| compound | space group | system | method | remark | result |
|---|---|---|---|---|---|
| Ba2NiAg3Si2 (barium nickel silver silicide) | P3m1 | under 4 GPa | HSEsol+SOC | - | near-Fermi-level density of states (DOS, window half-width ≈ 0.2 eV) 0.308 states/eV per atom |
| Ti2PSb | P63/mmc | -2% uniaxial strain along [11-20] | optB88-vdW | - | near-Fermi-level density of states (DOS, window half-width ≈ 0.2 eV) 0.401 states/eV per atom; elastic strain energy 3.248 meV atom⁻¹; σ_uniaxial (tensile > 0) -2.745 GPa |
| intermetallic Ca3Ag2Ga | P4/mmm | ε_biax = -2% in the (100) plane | GGA-PBEsol | - | near-Fermi-level density of states (DOS, window half-width ≈ 0.2 eV) 0.620 states/eV per atom; average in-plane normal stress (+ tensile, − compressive) -1.459 GPa |
| Ta2IrO6 (tantalum iridium oxide) | P-3m1 | - | r²SCAN | - | near-Fermi-level density of states (DOS, window half-width ≈ 0.2 eV) 0.484 states/eV per atom; isotropic shear modulus μ (Hill approximation) 97.05 GPa; Young's modulus (Voigt–Reuss–Hill average) 260.6 GPa; c11 422.2 GPa; c12 201.1 GPa; c13 211.9 GPa |
| HfWMn4 | F-43m | on the lattice of TiWMn4 | GGA-PBEsol | - | near-Fermi-level density of states (DOS, window half-width ≈ 0.2 eV) 1.496 states/eV per atom |
| intermetallic CuZr | Pm-3m | uniaxial strain ∥ [111]: +4.5%, transverse dimensions constant | WC | - | near-Fermi-level density of states (DOS, window half-width ≈ 0.2 eV) 1.417 states/eV per atom; mean Fermi speed 2.882 10⁵ m/s; elastic strain energy 19.86 meV atom⁻¹; σ_uniaxial (tensile > 0) 7.637 GPa |
| CdY2GaO | P4/mmm | - | r²SCAN | - | near-Fermi-level density of states (DOS, window half-width ≈ 0.2 eV) 0.438 states/eV per atom |
| ZrCuF6 (zirconium copper fluoride) | Fm-3m | lattice parameters set to ZrAuF6 values | r²SCAN | doubtful: the average over energy may be far from the value at the Fermi level itself, and can even change the other way | near-Fermi-level density of states (DOS, window half-width ≈ 0.2 eV) 0.587 states/eV per atom |
| Rh2Pd2SbAs | P4mm | - | r2SCAN+SOC | - | near-Fermi-level density of states (DOS, window half-width ≈ 0.2 eV) 0.150 states/eV per atom |
| Ta4B3P | R-3m | - | GGA-PBEsol | - | near-Fermi-level density of states (DOS, window half-width ≈ 0.2 eV) 0.241 states/eV per atom |
| intermetallic Y3Ir | Cmcm | under 6 GPa | TM | - | near-Fermi-level density of states (DOS, window half-width ≈ 0.2 eV) 1.058 states/eV per atom |
| In4BiS3 (indium bismuth sulfide) | I4/mmm | under 3 GPa | r2SCAN+D3(BJ)-ATM+SOC | - | near-Fermi-level density of states (DOS, window half-width ≈ 0.2 eV) 0.343 states/eV per atom |
| La2Zn6SiGe | Amm2 | - | SG4 | - | near-Fermi-level density of states (DOS, window half-width ≈ 0.2 eV) 0.272 states/eV per atom |
| intermetallic NbVPd6 | P-6m2 | - | LDA | - | near-Fermi-level density of states (DOS, window half-width ≈ 0.2 eV) 0.804 states/eV per atom; spin polarization P close to the Fermi level 16.25 %; maximum site-projected spin moment 1.120 Bohr magnetons |
| MoTiSnS6 (molybdenum titanium tin sulfide) | P3m1 | - | r2SCAN+rVV10 | - | near-Fermi-level density of states (DOS, window half-width ≈ 0.2 eV) 0.205 states/eV per atom |
| Al2ZrTaN4 (aluminum zirconium tantalum nitride) | P2/m | - | GGA-PBEsol | - | near-Fermi-level density of states (DOS, window half-width ≈ 0.2 eV) 0.251 states/eV per atom |
| intermetallic PdAu5Zn4 | Cmmm | - | r²SCAN | - | near-Fermi-level density of states (DOS, window half-width ≈ 0.2 eV) 0.267 states/eV per atom |
| BaCo2Si (barium cobalt silicide) | P6_3/mmc | - | HISS | - | near-Fermi-level density of states (DOS, window half-width ≈ 0.2 eV) 0.246 states/eV per atom; spin polarization P close to the Fermi level 11.29 %; maximum site-projected spin moment 1.947 Bohr magnetons |
| Ba4MgAgSn4 | Cm | - | GGA-PBEsol | - | near-Fermi-level density of states (DOS, window half-width ≈ 0.2 eV) 0.470 states/eV per atom |
| Hf2Co2Zn | Immm | - | vdW-DF-C09 | - | near-Fermi-level density of states (DOS, window half-width ≈ 0.2 eV) 0.843 states/eV per atom |
| ordered Ta0.625Nb0.375 | Im-3m | - | HSE | doubtful | near-Fermi-level density of states (DOS, window half-width ≈ 0.2 eV) 1.113 states/eV per atom |
| Cu7Ag2 | P-31m | +3% shear strain between [0001] and [1-100] | WC | doubtful | near-Fermi-level density of states (DOS, window half-width ≈ 0.2 eV) 0.261 states/eV per atom |
| Fe3SiO | Cmcm | - | HISS | - | near-Fermi-level density of states (DOS, window half-width ≈ 0.2 eV) 0.206 states/eV per atom; spin polarization P close to the Fermi level -22.34 %; maximum site-projected spin moment 3.301 Bohr magnetons |
| intermetallic TaCo2Ni | I-4m2 | under +3% shear between [100] and [001] | GGA-PBEsol | - | near-Fermi-level density of states (DOS, window half-width ≈ 0.2 eV) 0.823 states/eV per atom; mean Fermi speed 2.294 10⁵ m/s; spin polarization P close to the Fermi level -45.87 %; maximum site-projected spin moment 0.899 Bohr magnetons; elastic strain energy 4.943 meV atom⁻¹; shear stress 4.457 GPa |